First-principles data

r²SCAN predicts that MgPtAl (Pnma) has a width of hyperbolic range of 0.00 eV and a mean interband ε2 from 800 to 2500 nm of 42.

r²SCAN gives PrNiB4 (I4/mmm) an interband ε2 (3 eV) of 11 and an interband ε2 (5 eV) of 7.3.

r²SCAN gives Hf6ZnGa (P4/mmm) an energy of formation of -0.2 eV per atom.

r2SCAN+rVV10 predicts that Cu2(NO3)4·5H2O (C2/c) has a bulk modulus of 26 GPa.

r²SCAN predicts that BaCaAuSi3 (Fmmm) has a colour CIELAB (L*) of 71, a colour CIELAB (a*) of -4, a colour CIELAB (b*) of 0.00 and a colour CIELAB (C*) of 4.

r²SCAN gives Zr2Ni2Al (P4/mbm) a plasma frequency of 3.57 eV, a rms Fermi velocity of 3.69 ×10⁵ m/s, a resistivity times mean free path of 15.1 ×10⁻¹⁶ Ω m², a lowest plasma frequency of 2.60 eV, a highest plasma frequency of 4.97 eV and a resistivity times mean free path along best axis of 8.28 ×10⁻¹⁶ Ω m².

r²SCAN predicts that Bi3VO7 (P-1) has a nearest neighbours (V–O) of 1.64 Å and a nearest neighbours (Bi–O) of 2.10 Å.

r2SCAN + spin-orbit coupling predicts that Bi2PdO4 (P4/ncc) has a r2SCAN gap with the coupling of 0.25 eV.

r²SCAN predicts that BaPt2Ga2 (P21/c) has a mean Bader basin volume (Ba) of 27.4 Å³, a mean Bader basin volume (Pt) of 26.6 Å³ and a mean Bader basin volume (Ga) of 17.0 Å³.

r²SCAN predicts that Ca6SbO8 (Fm-3m) has a unscreened plasma energy of free electrons of 1.87 eV, a lowest plasmon of 0.93 eV, an interband onset of 2.13 eV, a width of clear window above plasmon of 1.20 eV, a sunlight absorbed by an opaque piece of 85 % and a daylight through a 10 nm film of 86 %.

r2SCAN+rVV10 gives Na3Sr2PaSe6 (C2/m) a volume of 27 Å³ per atom.

HSE gives Ce3O4Te (P4/mmm) a theoretical least direct gap of 0.45 eV.